Cd₂Zn₃SeTe₄ in R3m
functional: r²SCAN
lattice constant a: 4.383 angstrom
c: 53.94 angstrom
volumetric mass density: 5.609 g cm⁻³
mean nearest-neighbour distance: 2.651 angstrom

ScGaAl₂N₄ in P4̄2m
functional: PET-MAD-S 1.6+D3(BJ) (machine-learned potential)
V/N: 11.5 Å³ per atom

Cd₂Hg₂Se₃Te in P3m1
functional: PBEsol
V/N: 29.9 Å³ per atom

GeSi9 in I-4
functional: LDA
V/N: 19.9 Å³ per atom